Q: What does ωB97M-V/SMD//B3LYP-D4 with 12 explicit outer waters give for the aqueous complexation of [Mn(H₂O)₆]³⁺ with the dianion C₃H₂O₄²⁻ yielding [Mn(C₃H₂O₄)(H₂O)₄]⁺ plus 2 H₂O (ligand, in any protonation state: malonate) (remark: this method missed its lab check; the method's mean absolute error on like measurements is 2.5 log units; a structure keeps a stray imaginary mode)?
A: The log₁₀ K_bind (25 °C) is 13.8 and the standard reaction Gibbs energy at 25 °C is -79.0 kJ mol⁻¹.

Task: estimate the ωB97M-V/SMD//B3LYP-D4 with no outer waters result for the complex formation step C₃H₄N₂ + [Rh(H₂O)₆]³⁺ ⇌ [Rh(C₃H₄N₂)(H₂O)₅]³⁺ + H₂O in aqueous medium (ligand, in any protonation state: pyrazole) (remark: this method missed its lab check; the method's mean absolute error on like measurements is 9.3 log units).
Answer: log₁₀ K_bind (25 °C) 9.3 and standard reaction Gibbs energy at 25 °C -53.2 kJ mol⁻¹

Q: What does r2SCAN-D4/SMD//B3LYP-D4 with no outer waters give for the formation of [Rh(SO₄)(H₂O)₅]⁺ and H₂O from [Rh(H₂O)₆]³⁺ and SO₄²⁻ in aqueous solution (ligand, in any protonation state: sulfate) (remark: the same calculation in ωB97M-V/SMD missed its lab check; the method's mean absolute error on like measurements is 10.1 log units)?
A: The log₁₀ K_bind (25 °C) is 23.1.

Task: estimate the r2SCAN-D4/SMD//B3LYP-D4 with no outer waters result for the aqueous equilibrium [CeF(H2O)7]³⁺ + F⁻ ⇌ [CeF2(H2O)7]²⁺ (remark: the same calculation in ωB97M-V/SMD missed its lab check; the method's mean absolute error on like measurements is 10.1 log units).
Answer: log₁₀ K_bind (25 °C) 25.2

Q: What does ωB97M-V/SMD//B3LYP-D4 with 12 explicit outer waters give for [Sn(H₂PO₄)(H₂O)₄]⁺(aq) + H₂PO₄⁻(aq) ⇌ [Sn(H₂PO₄)₂(H₂O)](aq) + 3 H₂O (ligand, in any protonation state: phosphate) (remark: this method missed its lab check; the method's mean absolute error on like measurements is 2.5 log units)?
A: The log₁₀ K_bind (25 °C) is -0.1 and the standard reaction Gibbs energy at 25 °C is 0.5 kJ mol⁻¹.

Q: What does r2SCAN-D4/SMD//B3LYP-D4 with no outer waters give for the formation of [Co(C₅H₇O₂)(H₂O)₄]²⁺ and 2 H₂O from [Co(H₂O)₆]³⁺ and C₅H₇O₂⁻ in aqueous solution (ligand, in any protonation state: acetylacetonate) (remark: the same calculation in ωB97M-V/SMD missed its lab check; the method's mean absolute error on like measurements is 10.1 log units)?
A: The log₁₀ K_bind (25 °C) is 33.6.

Q: What does LC-ωPBE-D3(BJ)/SMD//B3LYP-D4 with no outer waters give for the aqueous equilibrium [Sc(H2O)7]³⁺ + Cl⁻ ⇌ [ScCl(H2O)5]²⁺ + 2 H2O (remark: the same calculation in ωB97M-V/SMD missed its lab check; the method's mean absolute error on like measurements is 10.4 log units)?
A: The log₁₀ K_bind (25 °C) is 11.6.

Q: What does r2SCAN-D4/SMD//B3LYP-D4 with no outer waters give for the binding of C₆H₅O₇³⁻ to [Mo(H₂O)₆]³⁺ in water to give [Mo(C₆H₅O₇)(H₂O)₃] and 3 H₂O (ligand, in any protonation state: citrate) (remark: the same calculation in ωB97M-V/SMD missed its lab check; the method's mean absolute error on like measurements is 10.1 log units)?
A: The log₁₀ K_bind (25 °C) is 37.7.

Q: What does ωB97M-V/SMD//B3LYP-D4 with no outer waters give for the displacement of 2 H₂O from aqueous [Ru(C₂O₄)(H₂O)₄] by C₂O₄²⁻ to form [Ru(C₂O₄)₂(H₂O)₂]²⁻ (ligand, in any protonation state: oxalate) (remark: this method missed its lab check; the method's mean absolute error on like measurements is 9.3 log units)?
A: The log₁₀ K_bind (25 °C) is 11.2 and the standard reaction Gibbs energy at 25 °C is -63.7 kJ mol⁻¹.

Task: estimate the PBE0-D3(BJ)/SMD//B3LYP-D4 with 12 explicit outer waters result for the aqueous equilibrium [Ce(H2O)8]³⁺ + C4H4O4²⁻ ⇌ [Ce(C4H4O4)(H2O)8]⁺ (ligand, in any protonation state: succinate) (remark: the same calculation in ωB97M-V/SMD missed its lab check; the method's mean absolute error on like measurements is 3.3 log units).
Answer: log₁₀ K_bind (25 °C) 5.2

Task: estimate the LC-ωPBE-D3(BJ)/SMD//B3LYP-D4 with no outer waters result for the aqueous equilibrium [Zn(H2O)6]²⁺ + C4H13N3 ⇌ [Zn(C4H13N3)(H2O)3]²⁺ + 3 H2O (ligand, in any protonation state: diethylenetriamine) (remark: the same calculation in ωB97M-V/SMD missed its lab check; the method's mean absolute error on like measurements is 10.4 log units).
Answer: log₁₀ K_bind (25 °C) 21.5

Q: What does PBE0-D3(BJ)/SMD//B3LYP-D4 with no outer waters give for the aqueous equilibrium [Ce(H2PO4)2(H2O)6]⁺ + H2PO4⁻ ⇌ [Ce(H2PO4)3(H2O)6] (ligand, in any protonation state: phosphate) (remark: the same calculation in ωB97M-V/SMD missed its lab check; the method's mean absolute error on like measurements is 10.0 log units)?
A: The log₁₀ K_bind (25 °C) is 4.1.

Q: What does r2SCAN-D4/SMD//B3LYP-D4 with 12 explicit outer waters give for the formation of [Ga(C₅H₈NO₂)(H₂O)₄]²⁺ and 2 H₂O from [Ga(H₂O)₆]³⁺ and C₅H₈NO₂⁻ in aqueous solution (ligand, in any protonation state: L-prolinate) (remark: the same calculation in ωB97M-V/SMD missed its lab check; the method's mean absolute error on like measurements is 2.9 log units)?
A: The log₁₀ K_bind (25 °C) is 10.8.

Task: estimate the ωB97M-V/SMD//B3LYP-D4 with no outer waters result for the aqueous equilibrium [Co(H2O)6]²⁺ + C7H5N2⁻ ⇌ [Co(C7H6N2)(OH)(H2O)3]⁺ + 2 H2O (ligand, in any protonation state: benzimidazole) (remark: this method missed its lab check; the method's mean absolute error on like measurements is 9.3 log units).
Answer: log₁₀ K_bind (25 °C) 9.1 and standard reaction Gibbs energy at 25 °C -52.0 kJ mol⁻¹

Q: What does LC-ωPBE-D3(BJ)/SMD//B3LYP-D4 with no outer waters give for the conversion of aqueous [Bi(H₃SiO₄)(H₂O)₇]²⁺ to [Bi(H₃SiO₄)₂(H₂O)₃]⁺ with uptake of one H₃SiO₄⁻ and loss of 4 H₂O (ligand, in any protonation state: silicate) (remark: the same calculation in ωB97M-V/SMD missed its lab check; the method's mean absolute error on like measurements is 10.4 log units)?
A: The log₁₀ K_bind (25 °C) is 20.7.

Q: What does r2SCAN-D4/SMD//B3LYP-D4 with 12 explicit outer waters give for [RhCl₂(H₂O)₄]⁺(aq) + Cl⁻(aq) ⇌ [RhCl₃(H₂O)₃](aq) + H₂O (remark: the same calculation in ωB97M-V/SMD missed its lab check; the method's mean absolute error on like measurements is 2.9 log units)?
A: The log₁₀ K_bind (25 °C) is 2.1.

Task: estimate the PBE0-D3(BJ)/SMD//B3LYP-D4 with 12 explicit outer waters result for the displacement of 2 H₂O from aqueous [Co(C₂H₇NO)(H₂O)₄]³⁺ by one C₂H₇NO to form [Co(C₂H₇NO)₂(H₂O)₂]³⁺ (ligand, in any protonation state: ethanolamine) (remark: the same calculation in ωB97M-V/SMD missed its lab check; the method's mean absolute error on like measurements is 3.3 log units).
Answer: log₁₀ K_bind (25 °C) 12.6

Q: What does ωB97M-V/SMD//B3LYP-D4 with no outer waters give for the aqueous equilibrium [Au(C2H8NO)(OH)(H2O)2]³⁺ + C2H7NO ⇌ [Au(C2H7NO)2(H2O)]³⁺ + 2 H2O (ligand, in any protonation state: ethanolamine) (remark: this method missed its lab check; the method's mean absolute error on like measurements is 9.3 log units; a structure keeps a stray imaginary mode)?
A: The log₁₀ K_bind (25 °C) is 19.9 and the standard reaction Gibbs energy at 25 °C is -113.4 kJ mol⁻¹.

Q: What does ωB97M-V/C-PCM//B3LYP-D4 with no outer waters give for the aqueous equilibrium [Mo(H2O)6]³⁺ + C2H3O2⁻ ⇌ [Mo(C2H3O2)(H2O)5]²⁺ + H2O (ligand, in any protonation state: acetate) (remark: the same calculation in ωB97M-V/SMD missed its lab check)?
A: The log₁₀ K_bind (25 °C) is 22.3.

Q: What does r2SCAN-D4/SMD//B3LYP-D4 with no outer waters give for the reaction of [Ga(H₂O)₆]³⁺ with C₇H₅N₂⁻ in water to give [Ga(C₇H₆N₂)(OH)(H₂O)₄]²⁺ and H₂O (ligand, in any protonation state: benzimidazole) (remark: the same calculation in ωB97M-V/SMD missed its lab check; the method's mean absolute error on like measurements is 10.1 log units)?
A: The log₁₀ K_bind (25 °C) is 23.6.

Task: estimate the r2SCAN-D4/SMD//B3LYP-D4 with no outer waters result for aqueous complex formation ([Pb(C₂H₃N₃)(H₂O)₅]^2+ + C₂H₃N₃ = [Pb(C₂H₃N₃)₂(H₂O)₃]^2+ + 2 H₂O) (ligand, in any protonation state: 1,2,4-triazole) (remark: the same calculation in ωB97M-V/SMD missed its lab check; the method's mean absolute error on like measurements is 10.1 log units).
Answer: log₁₀ K_bind (25 °C) -0.6

Task: estimate the PBE0-D3(BJ)/SMD//B3LYP-D4 with 12 explicit outer waters result for the ligand substitution [Ru(H₂PO₄)₂(H₂O)₄]⁺ + H₂PO₄⁻ → [Ru(H₂PO₄)₃(H₂O)₃] + H₂O in aqueous solution (ligand, in any protonation state: phosphate) (remark: the same calculation in ωB97M-V/SMD missed its lab check; the method's mean absolute error on like measurements is 3.3 log units).
Answer: log₁₀ K_bind (25 °C) -1.4

Q: What does r2SCAN-D4/SMD//B3LYP-D4 with no outer waters give for the aqueous-phase conversion of [Y(H₂O)₈]³⁺ to [YBr(H₂O)₇]²⁺ by coordination of Br⁻ and loss of H₂O (remark: the same calculation in ωB97M-V/SMD missed its lab check; the method's mean absolute error on like measurements is 10.1 log units)?
A: The log₁₀ K_bind (25 °C) is 2.6.

Task: estimate the ωB97M-V/SMD//B3LYP-D4 with 12 explicit outer waters plus a DLPNO-CCSD(T) correction found without them result for the complex formation step NH₂OH + [Bi(NH₂OH)(H₂O)₇]³⁺ ⇌ [Bi(NH₂OH)₂(H₂O)₆]³⁺ + H₂O in aqueous medium (ligand, in any protonation state: hydroxylamine) (remark: the same calculation in ωB97M-V/SMD missed its lab check; the method's mean absolute error on like measurements is 2.3 log units).
Answer: log₁₀ K_bind (25 °C) 3.3